DFT results

## strontium trisulfide (space group Aea2, No. 41), cell parameters taken from BaS3
DFT-r2SCAN results
remark: without LO-TO splitting
highest zone-center phonon frequency: 471 cm⁻¹

## Cd2HgSnS4 (space group Pmm2)
PBEsol+D3(BJ)+U results
remark: doubtful
mean electron effective mass: 0.42 electron masses